Computed values

Within rev-vdW-DF2, O absorbed interstitially just under the Si-terminated NbSi2(10-12) surface (the most weakly bound atom of an adsorbed layer of 4.9 O atoms/nm² (5 per cell), with the others left on the surface, most stable site 2.15 to 4.3 Å deep) is found to have a distance from O to the nearest Nb of 2.28 Å.